Task: estimate the B3LYP-D4/C-PCM result for the second intermediate (IM2) in Si-N bond cleavage by NH$_3$(aq) in silicon nitride modeled as the cluster Si(NH$_2$)$_3$-N(SiH$_3$)$_2$ (3 further explicit waters, etchant at 1 mol/L, associative path; at this point: adduct).
Answer: r(Si–N_leaving) 1.863 Å, new-bond length d(Si–O) 1.766 Å and angle subtended at the central atom by the added group and the leaving group 90 degrees

Task: estimate the B3LYP-D4/C-PCM result for the first intermediate in the aqueous cleavage of the Si-N bond of SiH(NH2)2-NHSiH3 (a cluster model of hydrogen-rich nitride or polysilazane) by acid hydrolysis with H3O⁺ (3 further explicit waters, etchant at 1 mol/L, associative path; at this point: adduct).
Answer: r(Si–N_leaving) 1.728 Å, new-bond length d(Si–O) 1.896 Å and angle subtended at the central atom by the added group and the leaving group 90 degrees

Task: estimate the B3LYP-D4/C-PCM result for the transition state of the second step of aqueous silicon–nitrogen bond cleavage by OH⁻ in the silicon nitride model compound Si(NH$_2$)$_2$(OH)–NHSiH$_3$ (no further explicit waters, etchant at 1 mol/L, associative path; at this point: Si-N breaks and H transfer).
Answer: r(Si–N_leaving) 2.545 Å and imag. freq. (abs. value) 195 1/cm

Task: estimate the B3LYP-D4/C-PCM result for the second transition state in the aqueous cleavage of the Si-N bond of Si(NH2)3-N(SiH3)2 (a cluster model of silicon nitride) by water (3 further explicit waters, in pure water, associative path; at this point: H transfer).
Answer: r(Si–N_leaving) 1.990 Å and imag. freq. (abs. value) 278 1/cm

Task: estimate the B3LYP-D4/C-PCM result for the fourth intermediate in the aqueous cleavage of the Si-N bond of SiF3-N(SiH3)2 (a cluster model of silicon nitride) by F⁻ with NH4⁺ (3 further explicit waters, etchant at 1 mol/L, its parts already together, associative path; at this point: adduct).
Answer: r(Si–N_leaving) 2.051 Å, new-bond length d(Si–O) 1.736 Å and angle subtended at the central atom by the added group and the leaving group 90 degrees

Task: estimate the B3LYP-D4/C-PCM result for the third transition state in the aqueous cleavage of the Si-N bond of Si(OSiH3)2(NH2)-NHSiH3 (a cluster model of silicon oxynitride) by H3PO4 (3 further explicit waters, etchant at 1 mol/L, associative path; at this point: Si-N breaks).
Answer: r(Si–N_leaving) 2.647 Å and imag. freq. (abs. value) 100 1/cm

Task: estimate the B3LYP-D4/C-PCM result for the fifth intermediate in the aqueous cleavage of the Si-N bond of SiF3-NHSiH3 (a cluster model of silicon nitride) by water (helped by H2SO4) (3 further explicit waters, etchant at 1 mol/L, its parts already together, associative path; at this point: adduct).
Answer: r(Si–N_leaving) 1.938 Å, new-bond length d(Si–O) 1.650 Å and angle subtended at the central atom by the added group and the leaving group 88 degrees

Task: estimate the B3LYP-D4/C-PCM result for TS1 for Si–N bond cleavage in Si(NH$_2$)$_3$-N(CH$_3$)SiH$_3$ (SiCN cluster model) by aqueous HF$_2$⁻ (3 further explicit waters, etchant at 1 mol/L, associative path; at this point: Si-F forms).
Answer: r(Si–N_leaving) 1.751 Å, imag. freq. (abs. value) 135 1/cm, length of the partially formed Si-F bond 2.304 Å and angle between the forming bond and the leaving-group bond 176 degrees

Task: estimate the B3LYP-D4/C-PCM result for the intermediate in the aqueous cleavage of the Si-N bond of SiH-NH at a corner of the cage Si4(NH)6, whose other corners bear H (a cluster model of silicon nitride) by OH⁻ (3 further explicit waters, etchant at 1 mol/L, associative path; at this point: adduct).
Answer: r(Si–N_leaving) 1.921 Å, new-bond length d(Si–O) 1.832 Å and angle subtended at the central atom by the added group and the leaving group 174 degrees

Q: What does B3LYP-D4/C-PCM give for the second transition state in the aqueous cleavage of the Si-N bond of SiH-NH at a corner of the cage Si4(NH)6, whose other corners bear H (a cluster model of silicon nitride) by HF (3 further explicit waters, etchant at 1 mol/L, associative path; at this point: Si-N breaks)?
A: The r(Si–N_leaving) is 2.434 Å and the imag. freq. (abs. value) is 92 1/cm.

Q: What does B3LYP-D4/C-PCM give for the third intermediate in the aqueous cleavage of the Si-N bond of Si(NHSiH3)2(NH2)-NHSiH3 (a cluster model of silicon nitride) by acid hydrolysis with H3O⁺ (3 further explicit waters, etchant at 1 mol/L, associative path; at this point: adduct)?
A: The r(Si–N_leaving) is 2.036 Å, the new-bond length d(Si–O) is 1.656 Å and the angle subtended at the central atom by the added group and the leaving group is 90 degrees.

Task: estimate the B3LYP-D4/C-PCM result for the first transition state for Si-N bond cleavage by HF with H$_3$O⁺ in the SiCN cluster model Si(CH$_2$SiH$_3$)(OH)$_2$-NHSiH$_3$ in water (3 further explicit waters, etchant at 1 mol/L, its parts already together, associative path; at this point: Si-F forms).
Answer: r(Si–N_leaving) 1.884 Å, imag. freq. (abs. value) 172 1/cm, length of the partially formed Si-F bond 2.420 Å and angle between the forming bond and the leaving-group bond 170 degrees